Computed values

Task: estimate the LC-ωPBE+SOC result for rhombohedral Sn3HfS6Se2 [R-3m].
Answer: theoretical Eg^dir 5.898 eV